Simulation summary

compound, symmetry, method, result
Ti₂Mn₃Ge, "P6₃/mmc, hexagonal", r2SCAN, field gradient Vzz (Ti) -1.52 ×10²¹ V/m²; field gradient's asymmetry (Ti) 0.58; quadrupole coupling size (Ti) 9.07 MHz; highest NQR line (Ti) 1.87 MHz; field gradient Vzz (Mn) -3.62 ×10²¹ V/m²; field gradient's asymmetry (Mn) 0.61
Ba₂Sc₂Ge₂O, "I4/mmm, tetragonal", r2SCAN+rVV10, field gradient Vzz (Ba) 4.03 ×10²¹ V/m²; field gradient's asymmetry (Ba) 0.00; quadrupole coupling size (Ba) 23.0 MHz; highest NQR line (Ba) 11.5 MHz; field gradient Vzz (Sc) -1.51 ×10²¹ V/m²; field gradient's asymmetry (Sc) 0.70
HfTiW₁₄, "Cmmm, orthorhombic", r2SCAN, field gradient Vzz (Hf) -1.83 ×10²¹ V/m²; field gradient's asymmetry (Hf) 0.59; quadrupole coupling size (Hf) 149 MHz; highest NQR line (Hf) 30.7 MHz; field gradient Vzz (Ti) 0.73 ×10²¹ V/m²; field gradient's asymmetry (Ti) 0.08
Ag3VCl2F6, C2/m, r2SCAN, field gradient Vzz (V) -2.43 ×10²¹ V/m²; field gradient's asymmetry (V) 0.18; quadrupole coupling size (V) 3.05 MHz; highest NQR line (V) 0.652 MHz; field gradient Vzz (Cl) 8.68 ×10²¹ V/m²; field gradient's asymmetry (Cl) 0.75
La3BeAlS7, P63, r2SCAN, field gradient Vzz (La) 11.7 ×10²¹ V/m²; field gradient's asymmetry (La) 0.43; quadrupole coupling size (La) 58.4 MHz; highest NQR line (La) 12.3 MHz; field gradient Vzz (Be) 0.036 ×10²¹ V/m²; field gradient's asymmetry (Be) 0.00
TaVSn, I4mm, r2SCAN, field gradient Vzz (Ta) -4.00 ×10²¹ V/m²; field gradient's asymmetry (Ta) 0.00; quadrupole coupling size (Ta) 307 MHz; highest NQR line (Ta) 65.7 MHz; field gradient Vzz (V) -0.97 ×10²¹ V/m²; field gradient's asymmetry (V) 0.00
Rb₄IBr₃, "I4/mmm, tetragonal", r2SCAN+rVV10, field gradient Vzz (I) 1.25 ×10²¹ V/m²; field gradient's asymmetry (I) 0.00; quadrupole coupling size (I) 20.7 MHz; highest NQR line (I) 6.21 MHz
CdMnSnCl6, P-31c, r2SCAN+U+rVV10, field gradient Vzz (Cd) 0.99 ×10²¹ V/m²; field gradient's asymmetry (Cd) 0.00; field gradient Vzz (Mn) 0.087 ×10²¹ V/m²; field gradient's asymmetry (Mn) 0.00; quadrupole coupling size (Mn) 0.693 MHz; highest NQR line (Mn) 0.208 MHz
PaNi₂H₆, "P6/mmm, hexagonal", r2SCAN, field gradient Vzz (Ni) 4.20 ×10²¹ V/m²; field gradient's asymmetry (Ni) 0.00; quadrupole coupling size (Ni) 16.5 MHz; highest NQR line (Ni) 8.23 MHz; field gradient Vzz (H) -0.25 ×10²¹ V/m²; field gradient's asymmetry (H) 0.18
AgMg(SeO₃)₂, "C2/m, monoclinic", r2SCAN, field gradient Vzz (Se) -34.3 ×10²¹ V/m²; field gradient's asymmetry (Se) 0.18
Na₃ReO₅, "P3₁21, trigonal", r2SCAN, field gradient Vzz (Re) -40.8 ×10²¹ V/m²; field gradient's asymmetry (Re) 0.74; quadrupole coupling size (Re) 1916 MHz; highest NQR line (Re) 529 MHz
Ti₂VFe, "P4/mmm, tetragonal", r2SCAN, field gradient Vzz (Ti) 0.40 ×10²¹ V/m²; field gradient's asymmetry (Ti) 0.00; quadrupole coupling size (Ti) 2.38 MHz; highest NQR line (Ti) 0.510 MHz; field gradient Vzz (V) 3.93 ×10²¹ V/m²; field gradient's asymmetry (V) 0.00
Hg₃CdS₄, "I-42m, tetragonal", r2SCAN+rVV10, field gradient Vzz (Cd) 0.019 ×10²¹ V/m²; field gradient's asymmetry (Cd) 0.00; field gradient Vzz (S) -2.52 ×10²¹ V/m²; field gradient's asymmetry (S) 0.01; quadrupole coupling size (S) 4.23 MHz; highest NQR line (S) 2.12 MHz
Ta5V, Cmcm, r2SCAN, field gradient Vzz (V) -1.45 ×10²¹ V/m²; field gradient's asymmetry (V) 0.37; quadrupole coupling size (V) 1.83 MHz; highest NQR line (V) 0.386 MHz
C₁₁H₁₁CuNO₇, "P-1, triclinic", r2SCAN+rVV10, field gradient Vzz (N) -5.69 ×10²¹ V/m²; field gradient's asymmetry (N) 0.03; quadrupole coupling size (N) 2.81 MHz; highest NQR line (N) 2.13 MHz; field gradient Vzz (Cu) -15.5 ×10²¹ V/m²; field gradient's asymmetry (Cu) 0.27
Au₄In, "C2/m, monoclinic", r2SCAN, field gradient Vzz (In) 1.20 ×10²¹ V/m²; field gradient's asymmetry (In) 0.42; quadrupole coupling size (In) 22.3 MHz; highest NQR line (In) 3.67 MHz
MgTiV(PO₄)₃, "Cc, monoclinic", r2SCAN+U, field gradient Vzz (Mg) -1.00 ×10²¹ V/m²; field gradient's asymmetry (Mg) 0.20; quadrupole coupling size (Mg) 4.79 MHz; highest NQR line (Mg) 1.43 MHz; field gradient Vzz (Ti) -0.45 ×10²¹ V/m²; field gradient's asymmetry (Ti) 0.60
Ta₂Te₂Se, "C2/m, monoclinic", r2SCAN+rVV10, field gradient Vzz (Se) -9.51 ×10²¹ V/m²; field gradient's asymmetry (Se) 0.67
NiPd₂Sb₆, "P-31m, trigonal", r2SCAN, field gradient Vzz (Ni) -3.85 ×10²¹ V/m²; field gradient's asymmetry (Ni) 0.00; quadrupole coupling size (Ni) 15.1 MHz; highest NQR line (Ni) 7.54 MHz; field gradient Vzz (Pd) -1.12 ×10²¹ V/m²; field gradient's asymmetry (Pd) 0.00
LaY2Au, Pnma, r2SCAN, field gradient Vzz (La) -9.48 ×10²¹ V/m²; field gradient's asymmetry (La) 0.47; quadrupole coupling size (La) 47.2 MHz; highest NQR line (La) 9.89 MHz; field gradient Vzz (Y) 5.46 ×10²¹ V/m²; field gradient's asymmetry (Y) 0.57
V₂Rh₃Pt₄, "C2/m, monoclinic", r2SCAN, field gradient Vzz (V) 0.83 ×10²¹ V/m²; field gradient's asymmetry (V) 0.97; quadrupole coupling size (V) 1.04 MHz; highest NQR line (V) 0.201 MHz
C2H5IN6PbS, P21/c, r2SCAN+rVV10, field gradient Vzz (Pb) -12.9 ×10²¹ V/m²; field gradient's asymmetry (Pb) 0.92; field gradient Vzz (S) 20.9 ×10²¹ V/m²; field gradient's asymmetry (S) 0.50; quadrupole coupling size (S) 35.0 MHz; highest NQR line (S) 18.2 MHz
CsGeSbTe3, P21/m, r2SCAN+rVV10, field gradient Vzz (Cs) 5.87 ×10²¹ V/m²; field gradient's asymmetry (Cs) 1; quadrupole coupling size (Cs) 0.487 MHz; highest NQR line (Cs) 0.093 MHz; field gradient Vzz (Ge) -6.86 ×10²¹ V/m²; field gradient's asymmetry (Ge) 0.22
La₄Pd₁₂P, "I4mm, tetragonal", r2SCAN, field gradient Vzz (La) -2.15 ×10²¹ V/m²; field gradient's asymmetry (La) 0.01; quadrupole coupling size (La) 10.7 MHz; highest NQR line (La) 2.29 MHz